First-principles data

PET-OMAD-S+D3(BJ) (machine-learned potential) gives a cubic boron phosphide(110) slab (11.2 Å thick) a surface energy σ of 2.71 J m⁻². PBEsol predicts that the (001) surface of rock-salt YSb (Fm-3m) (9.2 Å film) has a surface energy σ of 0.65 J m⁻². EAM (force field) gives a (311)-oriented surface of copper (Cu) (17.0 Å thick) a surface energy σ of 1.47 J m⁻². As measured, Cu (Fm-3m) has a mean surface energy of 1.725 J/m² (crystal-vapour). PBEsol gives the (11-20) surface of In2BAs3 (P3m1) (4.0 Å film) a surface energy σ of 0.24 J m⁻². PBEsol gives an AlGaInN3(010) slab (Cm, no. 8) (6.5 Å thick) a surface energy σ of 1.82 J m⁻². LDA gives a C2HfZr(110) slab (P4/mmm, no. 123) (7.0 Å thick) (remark: doubtful: it includes the strain energy of another functional's geometry) a surface energy σ of 2.16 J m⁻². r²SCAN predicts that an alpha-molybdenum digermanide(100) slab (9.5 Å thick) (remark: doubtful: it includes the strain energy of another functional's geometry) has a surface energy σ of 1.92 J m⁻². PBE gives a C54 titanium digermanide(100) slab (Fddd, no. 70) (5.1 Å thick) a surface energy σ of 0.90 J m⁻².